As₂S₃ [Pnma], temperature: 600, bands: hse06, doping: 21 | Boltzmann transport at a constant relaxation time (r2SCAN's bands fitted to HSE06's, with spin-orbit coupling) | Seebeck coefficient with 10²¹ electrons per cm³ at 600 K from the bands alone: -34 μV/K | conductivity mass with 10²¹ electrons per cm³ at 600 K: 0.55 mₑ | complexity factor with 10²¹ electrons per cm³ at 600 K: 1.1 | peak power factor with electrons at 600 K for 10 fs: 27.6 μW/(cm K²) | peak power factor with electrons at 600 K for 10 fs along the best axis: 76.0 μW/(cm K²) | ratio of the best axis's peak power factor with electrons at 600 K to the worst axis's at that doping: 107.8
dimorphite (As₄S₃), temperature: 600, bands: hse06, doping: 21 | Boltzmann transport at a constant relaxation time (r2SCAN's bands fitted to HSE06's, with spin-orbit coupling) | Seebeck coefficient with 10²¹ electrons per cm³ at 600 K from the bands alone: -112 μV/K | conductivity mass with 10²¹ electrons per cm³ at 600 K: 1.94 mₑ | complexity factor with 10²¹ electrons per cm³ at 600 K: 1.1 | peak power factor with electrons at 600 K for 10 fs: 20.8 μW/(cm K²) | peak power factor with electrons at 600 K for 10 fs along the best axis: 46.7 μW/(cm K²) | ratio of the best axis's peak power factor with electrons at 600 K to the worst axis's at that doping: 7.2